Calculated properties

We ran r2SCAN on tetragonal intermetallic Ca₂Pt₄ZnSn₃ (P4̄m2) and found that its volume per atom is 21 Å³/atom.
When triclinic lithium lead molybdenum chloride (Li₂PbMoCl₈) (P1̄) is calculated with r2SCAN+U+rVV10, the volume per atom is 25 Å³/atom.